Computed values

DFT-PBEsol gives Cu10Zn8InSn (I4/mmm) (remark: doubtful: the cell and its end members may not have kept one structure) an energy of mixing from Cu5Zn4In and Cu5Zn4Sn in the P4/mmm structure of -0.685 meV/atom.